DFT results

- a-Zr2Al2O7, reaction Al-O + NH3 → Al-NH2 + H-O of one molecule with one Al-O bond, at one 1.96 Å bond picked as typical, with the attacked Al bonded to 5 O, and the leaving O to 1 Al and 2 Zr at angles of 102° and 139° to the bond, at the transition state: r2SCAN+rVV10 (remark: a learned potential made the glass; other bonds change too; the attacked bond doesn't fully break) QTAIM charge of the attacked Al center 2.48 e, atoms-in-molecules (AIM) net charge of the leaving oxygen -1.28 e, partial charge (Bader) on the molecule's N -1.64 e, Bader charge of the transferred hydrogen 0.55 e
- a-AlN, reaction Al-N + NH3 → Al-NH2 + H-N of one molecule with one Al-N bond, at one 1.9 Å bond picked as typical, with the attacked Al bonded to 4 N, and the leaving N to 4 Al at angles of 112°, 116° and 121° to the bond, before the molecule comes: r2SCAN+rVV10 (remark: a learned potential made the glass) QTAIM charge of the attacked Al center 2.41 e, atoms-in-molecules (AIM) net charge of the leaving nitrogen -2.40 e
- amorphous Al2O3, reaction Al-O + H2S → Al-SH + H-O of one molecule with one Al-O bond, at one 1.75 Å bond picked as typical, with the attacked Al bonded to 4 O, and the leaving O to 3 Al at angles of 123° and 132° to the bond, with the molecule beside it, before it reacts: r2SCAN+rVV10 (remark: a learned potential made the glass; other bonds change too) QTAIM charge of the attacked Al center 2.48 e, atoms-in-molecules (AIM) net charge of the leaving oxygen -1.67 e, partial charge (Bader) on the molecule's S -0.18 e, Bader charge of the transferred hydrogen 0.12 e